Simulation summary

We ran DFT (r2SCAN) on Lu₂RbOF₅ (I-4m2, no. 119) and found that its density is 6.89 g/cm³, its energy above competing phases is 66 meV/atom and its cohesive energy is 5.77 eV/atom.

When Au₂RbAs (Pnma, no. 62) is calculated with DFT (r2SCAN), the density is 6.63 g/cm³, the energy above competing phases is 14 meV/atom and the cohesive energy is 3.00 eV/atom.

When WCsSbO₆ (Ima2, no. 46) is calculated with DFT (r2SCAN), the density is 6.45 g/cm³ and the cohesive energy is 5.25 eV/atom.

We ran r2SCAN+U on CoCsF₄ (Cmcm, no. 63) and found that its density is 3.68 g/cm³ and its energy above competing phases is 64 meV/atom.

We ran r2SCAN+U+rVV10 on W₂Rb₂NCl₅ (P4/mmm, no. 123) and found that its density is 5.30 g/cm³ and its energy above competing phases is 375 meV/atom.

We ran r2SCAN+U+rVV10 on Mn₂CaO₄ (C222₁, no. 20) and found that its density is 4.73 g/cm³ and its energy above competing phases is 29 meV/atom. In experiments on Mn2CaO4 (marokite, Pbcm), the density is 4.63 g/cm³ (single crystal, X-ray density).

When AlCo₃Y₂ (R-3m, no. 166) is calculated with DFT (r2SCAN), the density is 6.28 g/cm³, the energy above competing phases is 48 meV/atom, the cohesive energy is 4.55 eV/atom and the states at Fermi level is 0.67 per eV per atom.

We ran DFT (r2SCAN) on Cu₂PbSr₂O₅ (Cm, no. 8) and found that its density is 6.88 g/cm³, its energy above competing phases is 51 meV/atom and its cohesive energy is 4.59 eV/atom.

We ran DFT (r2SCAN) on Mg₃BaLi (C2, no. 5) and found that its density is 2.41 g/cm³, its cohesive energy is 1.80 eV/atom and its states at Fermi level is 0.746 per eV per atom.

When V₆SeS₁₁ (P31m, no. 157) is calculated with r2SCAN+rVV10, the density is 3.81 g/cm³, the energy above competing phases is 39 meV/atom and the cohesive energy is 4.70 eV/atom.

We ran r2SCAN+rVV10 on Ta₂SrLi₂O₇ (I4/mmm, no. 139) and found that its density is 6.84 g/cm³, its energy above competing phases is -1 meV/atom and its cohesive energy is 6.57 eV/atom.

We ran DFT (PBE) on CrPdCsF₆ (I-4m2, no. 119) and found that its density is 3.57 g/cm³, its energy above competing phases is 107 meV/atom, its cohesive energy is 3.89 eV/atom and its states at Fermi level is 1.02 per eV per atom.

When BiAgSe₂ (P6₃mc, no. 186) is calculated with r2SCAN+rVV10, the density is 7.24 g/cm³, the energy above competing phases is 31 meV/atom and the cohesive energy is 3.08 eV/atom. In the lab, BiAgSe2 (P-3m1) shows a density of 7.95 g/cm³ (300 K, X-ray density).

We ran r2SCAN+rVV10 on Ag₃La₃Sb₄ (I-43d, no. 220) and found that its density is 7.74 g/cm³, its energy above competing phases is 44 meV/atom and its cohesive energy is 4.25 eV/atom.

We ran DFT (r2SCAN) on PbPt₂NaSb (P4/nmm, no. 129) and found that its density is 10.42 g/cm³, its cohesive energy is 3.93 eV/atom and its states at Fermi level is 0.46 per eV per atom.

When PtGeI₆ (R3, no. 146) is calculated with rev-vdW-DF2, the density is 6.04 g/cm³ and the energy above competing phases is 3 meV/atom.